Computed values

According to r²SCAN with HSE06 band edges, the LaSi₂/InAlAs₂(001) metal-semiconductor junction (remark: this method failed a lab check: a barrier's change between two contacts on one III–V crystal; this method failed a lab check: a barrier's change between two nitrides or other such compounds on Si or Ge) has an n-type barrier height of 0.321 eV and a p-type barrier height of 1.04 eV.
According to r²SCAN+rVV10 with HSE06 band edges, an orthorhombic TiSi(110) contact on monoclinic HfSe₃(101̄), lattice match 2 (remark: this method failed a lab check: a barrier's change between two metals on one substrate) has an n-type barrier height of 0.811 eV and a p-type barrier height of 0.0154 eV.
At the r²SCAN+rVV10 with HSE06 band edges level, a rhombohedral Zr₃O(0001) contact on trigonal MgI₂(0001) (remark: this method failed a lab check: a barrier's change between two metals on one substrate) shows an n-type barrier height of 0.574 eV and a p-type barrier height of 3.56 eV.
According to r²SCAN+rVV10 with HSE06 band edges, a hexagonal Re(101̄0) contact on orthorhombic Al₄CO₄(010) (remark: this method failed a lab check: a barrier's change between two metals on one substrate) has an n-type barrier height of 1.70 eV and a p-type barrier height of 3.50 eV.
At the r²SCAN+rVV10 with HSE06 band edges level, a MAX-phase V₂GaC(0001) contact on monoclinic As₂Te₃(100) (remark: this method failed a lab check: a barrier's change between two metals on one substrate) shows an n-type barrier height of 0.0359 eV and a p-type barrier height of 0.629 eV.
According to r²SCAN with HSE06 band edges, the Na/InAlP₂(001) metal-semiconductor junction (remark: this method failed a lab check: a barrier's change between two contacts on one III–V crystal; this method failed a lab check: a barrier's change between two nitrides or other such compounds on Si or Ge) has an n-type barrier height of 0.941 eV and a p-type barrier height of 1.29 eV.
According to r²SCAN+rVV10 with HSE06 band edges, a hexagonal WC(101̄0) contact on cubic PbTiO₃(100) (remark: this method failed a lab check: a barrier's change between two metals on one substrate) has an n-type barrier height of 1.71 eV and a p-type barrier height of 0.997 eV.
At the r²SCAN+rVV10 with HSE06 band edges level, a fcc Ag(100) contact on tetragonal Ba₃TiS₅(001) (remark: this method failed a lab check: a barrier's change between two metals on one substrate) shows an n-type barrier height of 0.422 eV and a p-type barrier height of 1.78 eV.
At the r²SCAN+rVV10 with HSE06 band edges level, a tetragonal NbAs(001) contact on cubic BaSnO₃(110) (remark: this method failed a lab check: a barrier's change between two metals on one substrate) shows an n-type barrier height of -0.728 eV and a p-type barrier height of 3.31 eV.
According to r²SCAN+rVV10 with HSE06 band edges, Fm-3m Cu(111) on Pnnm InS(010) (remark: this method failed a lab check: a barrier's change between two metals on one substrate) has an n-type barrier height of 0.784 eV and a p-type barrier height of 1.10 eV.
At the r²SCAN+rVV10 with HSE06 band edges level, a cubic LaNi₂(110) contact on rhombohedral Ga₇Te₁₀(011̄2) (remark: this method failed a lab check: a barrier's change between two metals on one substrate) shows an n-type barrier height of 0.654 eV and a p-type barrier height of 0.833 eV.
At the r²SCAN with HSE06 band edges level, the Sr/InAs(001) metal-semiconductor junction (remark: this method failed a lab check: a barrier's change between two contacts on one III–V crystal; this method failed a lab check: a barrier's change between two nitrides or other such compounds on Si or Ge) shows an n-type barrier height of -0.889 eV and a p-type barrier height of 1.14 eV.
According to r²SCAN with HSE06 band edges, the PtGe/AlAs(001) metal-semiconductor junction (remark: this method failed a lab check: a barrier's change between two contacts on one III–V crystal; this method failed a lab check: a barrier's change between two nitrides or other such compounds on Si or Ge) has an n-type barrier height of 0.848 eV and a p-type barrier height of 1.14 eV.
At the r²SCAN+rVV10 with HSE06 band edges level, Fm-3m Cu(111) on R3m KBrO3(11-20), fit 2 (remark: this method failed a lab check: a barrier's change between two metals on one substrate) shows an n-type barrier height of 2.07 eV and a p-type barrier height of 2.71 eV.
According to r²SCAN+rVV10 with HSE06 band edges, Ir(001) on top of Na₂O(111) has an n-type barrier height of 2.59 eV.
According to r²SCAN+rVV10 with HSE06 band edges, an orthorhombic FeAl₆(100) contact on orthorhombic LiB₃O₅(100) (remark: this method failed a lab check: a barrier's change between two metals on one substrate) has an n-type barrier height of 1.90 eV and a p-type barrier height of 6.52 eV.